Computed values

Q: What does r2SCAN+rVV10 give for a Cl atom (bonded to Mo; one of 4 alike) of intact adsorbed MoOCl4 on α-cristobalite SiO₂ (101) with silanol number α_OH = 4.9 nm⁻² (single silanols) (coverage 0.61 × 10¹⁴ cm⁻²)?
A: The bond length Cl-Mo is 2.30 Å and the height above the adsorbate-free surface's top heavy atom is 1.3 Å.